* CoCuPt2NiAl5 (space group Amm2): DFT-PBEsol energy of mixing from Co2Pt2NiAl5 and Cu2Pt2NiAl5 in the Amm2 structure -5.187 meV/atom, Poisson's ratio (Hill average) 0.387, longitudinal speed of sound in a polycrystal 5.065 km/s, transverse speed of sound in a polycrystal 2.175 km/s, elastic Debye temperature 311.3 K